Calculated properties

At the DFT-r2SCAN level, a sheet of C3NH5Br (remark: doubtful) shows a reciprocal of the direction-averaged inverse hole effective mass of 4.565 m₀. According to MACE-MPA-0 (machine-learned potential), monoclinic Pt2Pd2Fe5 in C2/m has an E_form of -0.1 eV atom⁻¹. At the PET-MAD-S 1.6 (machine-learned potential) level, rhombohedral Ga3AlNP3 in R3m shows an elastic stiffness constant C44 of 49.94 GPa, a ν_H of 0.261, a Vickers hardness (empirical model) of 8.071 GPa, a v_L (polycrystal) of 6.463 km s⁻¹, a v_t (polycrystal) of 3.675 km s⁻¹ and a Debye characteristic temperature from elastic data of 464.1 K. At the DFT-PBEsol level, tetragonal MoCo3Si2 in P4/mmm (remark: without LO-TO splitting) shows a highest Γ-point phonon frequency of 390 cm-1. According to DFT-r2SCAN, trigonal Ba3Fe2PbO9 in P-3m1 has an E_form of -2.1 eV atom⁻¹. According to rev-vdW-DF2, rhombohedral Ta4MoSSe9 in R3m (-1.2% (0001) biaxial strain) has a calculated electronic band gap of 0.0 eV. At the DFT-PBEsol level, tetragonal Li2CN2 in I4/mmm shows a cell parameter a of 3.661 Å, a unit cell dimension c of 8.696 Å, a mass density of 1.536 g/cm^3 and an average distance from each atom to its closest neighbor of 1.564 Å. In the lab, it shows a = 3.69, c = 8.67 Å (tetragonal) and a density of 1.51 g/cm³ (tetragonal). According to DFT-HSE06, orthorhombic Mn2FeAl5 in Amm2 has a magnetization M of 1.0 Bohr magnetons per atom. At the DFT-r2SCAN level, hexagonal VMoP2 in P6_3/mmc shows a mean atomic volume of 14 A^3/atom. According to DFT-HSE06, monoclinic Cd5HgS3Te3 in Cm has an E_form of -0.6 eV atom⁻¹. According to DFT-PBEsol, tetragonal NbSe2 in I4_1/a (remark: without LO-TO splitting) has a highest Γ-point phonon frequency of 315 cm-1. At the PBEsol+DMFT level, V3CoN2 in P63/mmc shows a maximum long-time d-shell magnetic moment in the paramagnetic phase of 0.450 μ_B, a largest instantaneous d-shell magnetic moment of 1.825 μ_B and a quasiparticle mass renormalization of 1.589.